DFT results

r2SCAN meta-GGA run on GaRuO₄ (space group P4̄2₁m, tetragonal) finished: theoretical density = 6.30 g/cm³, energy relative to competing phases = 6 meV/atom, atomization energy per atom = 4.88 eV per atom